First-principles data

| Crystal | Space group | Theory | CIE 1976 lightness | Colour parameter a* | CIE b* | CIELAB chroma C* |
|---|---|---|---|---|---|---|
| Y$_{3}$Sc | P$\bar{6}$m2, hexagonal | r²SCAN | 79 | 0.00 | 0.00 | 0.00 |
| CaRuGe$_{3}$ | I4mm, tetragonal | r²SCAN | 79 | 2 | 8 | 8 |
| Pt$_{2}$Ag$_{3}$Au$_{4}$ | C2/m, monoclinic | r²SCAN | 82 | 1 | 5 | 5 |
| Zn$_{7}$Ga$_{4}$Al | P$\bar{3}$m1, trigonal | r²SCAN | 93 | 2 | -1 | 2 |
| La$_{12}$ZnSi$_{5}$ | Immm, orthorhombic | r²SCAN | 80 | -2 | 5 | 5 |
| Y$_{2}$ScMgC | P4/mmm, tetragonal | r²SCAN | 73 | 2 | -4 | 4 |
| Ag$_{2}$Te | P2$_{1}$2$_{1}$2$_{1}$, orthorhombic | r²SCAN | 73 | 2 | 2 | 3 |
| Y$_{3}$Ru$_{2}$Pd | P4/mmm, tetragonal | r²SCAN | 73 | 7 | 1 | 7 |